Calculated properties

Calculations on Mg2TiTaO6 (#1) with r²SCAN+U yield a density of 5.73 g/cm³ and an energy above competing phases of 30 meV/atom.
With r²SCAN+rVV10, we obtain for Ag3Ru4Te8SBr (P21) a volume of 22.6 Å³/atom.
Calculations on Na6Pd3TeS5 (#8) with rev-vdW-DF2 yield a net moment of 0.00 μB/atom.
With r²SCAN, we obtain for W2MnB2 (#127) a net moment of 0.00 μB/atom.